Q: What does HSE06-D3(BJ) on r²SCAN+rVV10 geometries give for one N2 molecule on free-standing monolayer h-BN with a divacancy (chemisorbed) (remark: bonds of the sheet break open; one such state, which may not be the lowest)?
A: The calculated band gap at Γ for a periodic sheet of 70 atoms is 4.47 eV.